We ran PBEsol on Sc2AsPO8 (I-4m2) (biaxially strained by +0.75% in the (001) plane) and found that its harmonic mean of the directional hole effective masses is 2.866 m_e, its strain energy Es is 0.816 meV per atom and its avg. in-plane stress (+ = tension) is 1.762 GPa.
We ran LDA on Y2Ba3O5F2 (I4/mmm) and found that its harmonic mean of the directional hole effective masses is 1.081 m_e.
We ran PBEsol on LuCs3H3Br3 (R3m) (pressurized to 1 GPa) and found that its harmonic mean of the directional hole effective masses is 1.666 m_e.
We ran optB86b-vdW on ScSi2TaO8 (I-4m2) (under uniaxial strain of -2% in the [001] direction) and found that its harmonic mean of the directional hole effective masses is 2.259 m_e.
We ran PBEsol on LiKTe (P4/nmm) ((001)-plane biaxial strain: +3%, cell clamped out of plane) (remark: doubtful) and found that its harmonic mean of the directional hole effective masses is 0.628 m_e.
When t-Se is calculated with rev-vdW-DF2, the harmonic mean of the directional hole effective masses is 0.249 m_e. Experimentally, it has a hole mass of 1.4 m_e (trigonal, density-of-states).
We ran PBEsol on NbYO4 (P2/c) and found that its harmonic mean of the directional hole effective masses is 1.726 m_e, its isotropic shear modulus μ (Hill approximation) is 69.51 GPa, its Hill Young's modulus EH is 182.3 GPa, its Poisson's ratio (Hill) is 0.311 and its vL (polycrystal) is 6.694 km/s.
When MoWS2Se2 (P3m1) (under uniaxial strain of +1% in the [11-20] direction) is calculated with PBE+D3(BJ), the harmonic mean of the directional hole effective masses is 0.743 m_e, the strain energy Es is 1.091 meV per atom and the σ_uniaxial (tensile > 0) is 1.979 GPa.